Task: estimate the r2SCAN, from the optical spectrum result for Tm4NiAl in No. 216 (wavelength: 365, thickness: 10).
Answer: plasma frequency ωp of the free electrons 1.79 eV

Task: estimate the MPB, on r2SCAN with the gap of HSE06 result for Ra4Al2O7 in No. 14.
Answer: min. wavelength for anomalous dispersion (negative β2) in a waveguide 626 nm

Q: What does linear response in r2SCAN give for RuGa12 in No. 229?
A: The electron-phonon coupling parameter λel-ph is 0.43.

Q: What does r2SCAN, from the elastic constants give for chalcopyrite CdSiAs2 in I-42d?
A: The polycrystalline longitudinal sound velocity is 4.77 km s⁻¹, the polycrystalline shear wave velocity vs is 2.63 km s⁻¹ and the θD from the elastic constants Cij is 300 K.